Simulation summary

Q: What does r2SCAN give for orthorhombic Au₂Cu [Cmmm]?
A: The spectral reflectance at 589 nm is 67.44 %, the 589 nm refractive index is 1.185, the extinction coefficient at 589 nm is 3.128, the 193 nm refractive index is 1.408 and the extinction coefficient at 193 nm is 1.494.